Crystal & Space group & System & Theory & Result \\
\hline
L10 FeNi & P4/mmm & (110) surface, 8.7 Å film & EAM (force field) & surface formation energy 1.90 J/m^2 \\
CdMg3S3Se & R3m & - & HSE06 hybrid DFT & calculated electronic band gap 3.41 eV \\